Computed values

Formula  Space group  System  Functional  Remark  Result
Cd2Zn2STe3  Pm  Al substituting for Zn (next to 4 Te), 1 in 8  DFT-LDA  doubtful: it includes the strain energy of another functional's geometry  substitutional energy 0.76 eV
CsKSe  P4/nmm, no. 129  -  HSE06 hybrid DFT  -  computed E_g 2.90 eV